DFT results

Crystal	Case	Theory	Remark	Log10 of the rate of crossing the barrier in s⁻¹ (from the gas at 1 Torr, per free site, 150 °C)	Log10 of the rate of crossing the barrier in s⁻¹ (from the gas at 1 Torr, per free site, 250 °C)	Log10 of the rate of crossing the barrier in s⁻¹ (from the gas at 1 Torr, per free site, 350 °C)	Log10 of the rate constant of crossing the barrier in s⁻¹ (from the adsorbed state, 150 °C)	Log10 of the rate constant of crossing the barrier in s⁻¹ (from the adsorbed state, 250 °C)	Log10 of the rate constant of crossing the barrier in s⁻¹ (from the adsorbed state, 350 °C)
α-cristobalite SiO2(101) with 4.9 F atoms per nm²	ligand transfer F* + BI3 → I* + BFI2, which hands I to a top Si atom (originally bonded to 3 O and 1 F), 1.63 nm² cell	transition-state theory on rev-vdW-DF2//r²SCAN+rVV10	r2SCAN+rVV10 missed its lab check on barriers	-13.3	-10.8	-9.0	-4.2	-1.1	1.0